[PBE+D3(BJ)] trigonal Mo1 S1 Se3 Ta1 in P3m1, under biaxial strain of -0.5% in the (0001) plane: strain perpendicular to the (0001) plane = 0.135 %
[PBE+D3(BJ)] hexagonal Hg1 Pb1 Se1 Te1 in P63mc, under biaxial strain of +2.4% in the (0001) plane: strain perpendicular to the (0001) plane = -1.908 %
[PBE+D3(BJ)] hexagonal S4 W1 Zr1 in P-6m2, under biaxial strain of -1.5% in the (0001) plane: strain perpendicular to the (0001) plane = 0.419 %
[GGA-PBEsol] hexagonal Ba1 Tl2 in P63/mmc, under biaxial strain of +1% in the (0001) plane: strain perpendicular to the (0001) plane = -0.693 %